Calculated properties

Ca2Pd2Al4SiGe (Amm2) | r²SCAN | DOS within ~0.4 eV of E_F: 0.240 states/eV per atom | Voigt–Reuss–Hill shear modulus: 52.68 GPa | polycrystalline Young's modulus (Hill): 132.1 GPa | energy of mixing ΔE_mix (reference states: CaPdAl₂Ge and CaPdAl₂Si, both in space group I4mm): 0.354 meV/atom | ν_VRH: 0.254 | longitudinal sound velocity v_l (polycrystalline): 5.991 km s⁻¹
AsO₃Sb, neutral As antisite on the Sb site (As_Sb) in a sheet, 30-atom cell | r²SCAN (remark: doubtful) | ionization potential: 6.3 eV
Co2Pd (I4/mmm), Cu substituting for Pd, 11.1% Cu | GGA-PBEsol | lattice parameter along the a axis: 2.591 Å | unit-cell edge length c: 10.54 Å | doped-site bond distance d_avg, averaged over the 12 nearest neighbours: 2.598 Å | change in cell volume per atom: -1.047 %
AlInN₃Sc (#15), (010) surface plane, 14.0 Å film | TPSS (remark: doubtful: it includes the strain energy of another functional's geometry) | surface energy γ: 2.2 J m-2